bare C54-TiSi2(001), recoil ejection of Si from the surface, kick 25° from the outward normal at a random open azimuth to the Si atom, which has 4 Si-Ti and 3 Si-Si bonds to the surface and is outermost, 1.57 nm² cell at 0 K, one trajectory after a recoil of 8.072 eV by r2SCAN molecular dynamics → magnetic moment within the Si's atomic spheres (at 67.03 fs) 0.52 μB, magnetic moment within the Si's atomic spheres (at 84.95 fs) 0.55 μB, magnetic moment within the Si's atomic spheres (at 104.61 fs) 0.56 μB, magnetic moment within the Si's atomic spheres (at 130.42 fs) 0.58 μB